Calculated properties

* clean TiN(100), reaction [CH3O]* + Ru(EtCp)2 → EtCp* + [CH3O]Ru(EtCp)* (Ru(EtCp)2 = bis(ethylcyclopentadienyl)ruthenium) at a full inhibitor layer of trimethoxy(phenyl)silane (bound by SiPh(OMe)3 → SiC8H11O2* + CH3O*; 1.1 per nm²), less one molecule per cell,, surface cell area 1.78 nm²: optB88-vdW//r²SCAN+rVV10 (remark: not checked against measurements) reaction energy before product desorption, relative to the separated reactants 0.27 eV
* hydroxylated monoclinic ZrO2(-111), with 4.5 bridging OH per nm², reaction O-H* + HfCp2Cl2 → O-Hf(C5H5)Cl2* + CpH (HfCp2Cl2 = dichlorobis(cyclopentadienyl)hafnium), 1.33 nm² cell: optB88-vdW//r²SCAN+rVV10 (remark: not checked against measurements; other bonds change too) ΔE, separated reactants → separated products -1.73 eV
* bare bixbyite In2O3(111), ligand transfer O* + NbCl5 → O-NbCl4* + Cl*, which hands Cl to a top In atom (originally bonded to 5 O), 1.78 nm² cell: HSE06-D3(BJ)//r²SCAN+rVV10 (remark: not checked against measurements; other bonds change too) reaction energy relative to the separated reactants -4.28 eV, product energy relative to the isolated reactants, at the most favourable site found -3.85 eV
* non-crystalline Si3N4 with 4.3 surface NH2 and 4.3 surface NH per square nanometer, reaction [C5H7O2]* + HfCp2Cl2 → Cl* + [C5H7O2]Hf(C5H5)2Cl (HfCp2Cl2 = dichlorobis(cyclopentadienyl)hafnium) at a full inhibitor layer of acetylacetone (enol) (bound by Hacac + NH2* → C5H7O2* + NH3; 3.4 per nm²), less one molecule per cell,, surface cell area 1.16 nm²: HSE06-D3(BJ)//r²SCAN+rVV10 (remark: not checked against measurements; its edge-sharing tetrahedra may be unusually reactive; one patch of a glass that a learned potential made; the slab has a lower form) ΔE, separated reactants → separated products 1.01 eV
* AlN(0001), with three F for every four top Al atoms, etch step *AlF + *N + HF(g) + H2O(g) → *AlF-F + *N-H + H2O(g) (HF splitting its H-F bond over AlF and N, with H2O as the proton's relay), site with four N–Al bonds (1.91, 1.93, 1.94, 1.95 Å) on one N in the starting structure, 1.00 nm² per cell: rev-vdW-DF2//r²SCAN+rVV10 (remark: not checked against measurements; other bonds change too; the polar slab has an unscreened field; the product isn't quite the equation's) E(separated products) − E(separated reactants) -0.09 eV, energy of the adsorbed products relative to the separated reactants -2.55 eV
* reaction Ir(acac)(CO)2* + O* → Ir(CO)2* + CH3C(O)2CHC(CH3)O* on Ir(211), acac: acetylacetonate: RPBE//rev-vdW-DF2 (remark: this method puts whole depositions too far uphill) energy of reaction with all species adsorbed separately 0.39 eV
* reaction Sc(C2H5)Cp2* → ScCp2* + C2H5* on Al/Sc-terminated Al3Sc(111): RPBE//rev-vdW-DF2 (remark: this method puts whole depositions too far uphill) energy of reaction with all species adsorbed separately -0.44 eV
* reaction of adsorbed N,N'-dimethylacetamidinate with adsorbed HCOOH to give adsorbed N,N'-dimethylacetamidine and adsorbed HCOO on Ni(111), HMe-amd: N,N'-dimethylacetamidine, Me-amd: N,N'-dimethylacetamidinate: rev-vdW-DF2 (remark: not checked against measurements) energy of reaction with all species adsorbed separately -0.43 eV
* *MoOBr → *MoO + *Br over Mo(111): optB88-vdW//rev-vdW-DF2 (remark: this method puts whole depositions too far uphill) energy of reaction with all species adsorbed separately -0.07 eV
* the reaction CHOH* → CH* + OH* on Ni/Si-terminated NiSi(010) (axes b < a < c): RPBE//rev-vdW-DF2 (remark: not checked against measurements) energy of reaction with all species adsorbed separately -1.36 eV
* bare (111) face of platinum, reaction Ru(dmbd)(CO)3 → C9H9O3Ru* + H* (by C-H scission; Ru(dmbd)(CO)3 = tricarbonyl(2,3-dimethylbutadiene)ruthenium), surface cell area 1.07 nm²: rev-vdW-DF2//r²SCAN+rVV10 (remark: not checked against measurements; its electronic state is in doubt) reaction energy before product desorption, relative to the separated reactants -2.48 eV
* *CH3C(CH2)OH → *CH3C(CH)OH + *H over Ru(10-11): rev-vdW-DF2 (remark: not checked against measurements) energy of reaction with all species adsorbed separately -0.44 eV